{"formula": "clean Cu(111) surface versus an a-Ta2O5 surface with 4.7 OH groups per nm²", "case": "initial uptake of HfCl4 after the inhibitor bis(dimethylamino)dimethylsilane (100 Pa; a full layer wherever it stays), 10 Pa precursor partial pressure", "xc": "transition-state theory on rev-vdW-DF2//r2SCAN+rVV10 (no better than guessing on published processes)", "remark": "this method missed its lab check on sticking probabilities; first steps on ideal surfaces, not a film's selectivity; one patch of a glass that a learned potential made; the limits are for a further step that takes 1 s or no time; the slab has a lower form; this approach missed its lab check on selectivity", "lower limit of log10 of the uptake rate on Cu(111) over that on Ta2O5 (150 °C)": 10.7, "upper limit of log10 of the uptake rate on Cu(111) over that on Ta2O5 (150 °C)": 19.5}